Simulation summary

| crystal | space group | functional | bulk modulus [GPa] |
|---|---|---|---|
| CsSrSb | P4/nmm | r2SCAN+rVV10 | 17 |
| TaWAu | P4/nmm | DFT-PBEsol | 251 |
| BaIn2Se2 | R-3m | r2SCAN+rVV10 | 35 |
| Y2Ta2WGe4 | P2_1/c | DFT-r2SCAN | 152 |